First-principles data

Formula & System & Functional & Result \\
\hline
(101) surface of α-cristobalite SiO₂ with 4.9 Q³ silanols/nm² & band of the Si-O stretch of O bonded to Hf and Si (mixed with the Hf-O stretch of O bonded to Hf and Si; one mode per cell) at the reacting site before the step Hf-O-H* + SiH3(NiPr2) → Hf-O-SiH3* + HNiPr2 (earlier: HfCl4 binds at O-H and loses Cl as HCl, then H2O replaces the grafted group's Cl with OH, releasing HCl (three times)), 1.6 nm² supercell & DFT-PBEsol & avg. bond length (stretching bonds) 1.619 Å \\
(2×1)-reconstructed Si(001) with all other surface sites left bare & band of the Si-H stretch of SiH bonded to three Si (one mode per cell) at the reacting site before the step H* + H* → H2(g) (at neighbouring atoms of two dimers in one row (Si-H and Ge-H)), 2.4 nm² supercell & r2SCAN+rVV10 & avg. bond length (stretching bonds) 1.491 Å; bond-parallel Cartesian force constant k∥ between the two bonded atoms 16.2 eV/Å² \\